Calculations on NiPdSi<sub>2</sub> (P2<sub>1</sub>/m) with isotropic Eliashberg theory in r²SCAN yield an isotropic Eliashberg T<sub>c</sub> of 0.0 K.
Calculations on Ba<sub>4</sub>CaMg<sub>3</sub> (Pmmm) with isotropic Eliashberg theory in r²SCAN yield an isotropic Eliashberg T<sub>c</sub> of 0.1 K.
With isotropic Eliashberg theory in r²SCAN, we obtain for BaLa<sub>4</sub>Ag<sub>5</sub> (P4/mmm) an isotropic Eliashberg T<sub>c</sub> of 1.3 K.
Calculations on NbNi<sub>5</sub>Cu<sub>2</sub> (I4/mmm) with isotropic Eliashberg theory in PBEsol yield an isotropic Eliashberg T<sub>c</sub> of 0.0 K.
With isotropic Eliashberg theory in r²SCAN, we obtain for PrPtSn (P-62m) an isotropic Eliashberg T<sub>c</sub> of 0.0 K.
Calculations on Mg<sub>8</sub>In (I4/mmm) with isotropic Eliashberg theory in r²SCAN yield an isotropic Eliashberg T<sub>c</sub> of 0.0 K.
With isotropic Eliashberg theory in PBEsol, we obtain for Li<sub>3</sub>La<sub>2</sub>Ni<sub>2</sub> (Cmmm) an isotropic Eliashberg T<sub>c</sub> of 1.6 K.
Calculations on CaDy<sub>4</sub>Zn<sub>5</sub> (P4/mmm) with isotropic Eliashberg theory in r²SCAN yield an isotropic Eliashberg T<sub>c</sub> of 1.7 K.
Calculations on In<sub>4</sub>Se<sub>3</sub>S<sub>2</sub> (C2/m) with isotropic Eliashberg theory in r²SCAN yield an isotropic Eliashberg T<sub>c</sub> of 1.0 K.
With isotropic Eliashberg theory in r²SCAN, we obtain for La<sub>4</sub>Ge<sub>2</sub>Cl<sub>3</sub> (P-3m1) an isotropic Eliashberg T<sub>c</sub> of 0.0 K.
With isotropic Eliashberg theory in PBEsol, we obtain for V<sub>6</sub>GaC<sub>4</sub> (Cmcm) an isotropic Eliashberg T<sub>c</sub> of 0.0 K.
With isotropic Eliashberg theory in r²SCAN, we obtain for Er<sub>3</sub>Tl<sub>4</sub> (R-3) an isotropic Eliashberg T<sub>c</sub> of 3.0 K.
With isotropic Eliashberg theory in r²SCAN, we obtain for Hf<sub>4</sub>AlC<sub>2</sub> (Cmcm) an isotropic Eliashberg T<sub>c</sub> of 0.1 K.
Calculations on LaPd<sub>5</sub> (P6/mmm) with isotropic Eliashberg theory in PBEsol yield an isotropic Eliashberg T<sub>c</sub> of 1.2 K.
With isotropic Eliashberg theory in PBEsol, we obtain for V<sub>3</sub>N<sub>2</sub> (R-3c) an isotropic Eliashberg T<sub>c</sub> of 5.2 K.
Calculations on Zr<sub>3</sub>In (Pm-3m) with isotropic Eliashberg theory in r²SCAN yield an isotropic Eliashberg T<sub>c</sub> of 0.4 K.
With isotropic Eliashberg theory in r²SCAN, we obtain for Ho3Pt7Ge4 (C2/m) an isotropic Eliashberg T<sub>c</sub> of 1.1 K.
With isotropic Eliashberg theory in PBEsol, we obtain for Nd<sub>3</sub>Rh<sub>3</sub>Si (C2/m) an isotropic Eliashberg T<sub>c</sub> of 0.6 K.
Calculations on NdB (Cmcm) with isotropic Eliashberg theory in r²SCAN yield an isotropic Eliashberg T<sub>c</sub> of 1.1 K.
Calculations on Zr<sub>3</sub>Cu<sub>4</sub>Ga<sub>4</sub> (Immm) with isotropic Eliashberg theory in r²SCAN yield an isotropic Eliashberg T<sub>c</sub> of 0.0 K.
Calculations on La<sub>3</sub>ZnO (Cmcm) (spin-orbit: if heavy) with isotropic Eliashberg theory in r²SCAN yield an isotropic Eliashberg T<sub>c</sub> of 2.7 K.
With isotropic Eliashberg theory in PBEsol, we obtain for La<sub>3</sub>OsSi<sub>2</sub> (Pnma) an isotropic Eliashberg T<sub>c</sub> of 7.6 K.
Calculations on AlTi<sub>3</sub>N<sub>4</sub> (Pm-3m) with isotropic Eliashberg theory in r²SCAN yield an isotropic Eliashberg T<sub>c</sub> of 9.7 K.
Calculations on Rh3S8 (R-3) with isotropic Eliashberg theory in r²SCAN yield an isotropic Eliashberg T<sub>c</sub> of 0.4 K.